LDA run on trigonal ordered In₀.₅Al₀.₅N (No. 156), -1% biaxial strain in the (0001) plane (remark: without LO-TO splitting) finished: top optical phonon = 731 cm⁻¹
PBE run on orthorhombic ordered In₀.₅Ga₀.₅Te (No. 23), +2% biaxial strain in the (010) plane finished: lattice constant a = 7.146 Å, lattice constant b = 8.258 Å, lattice constant c = 8.660 Å, density = 5.716 g/cm³, mean distance to the nearest neighbour = 2.921 Å, shortest distance from Ga to its first shell of neighbours = 2.697 Å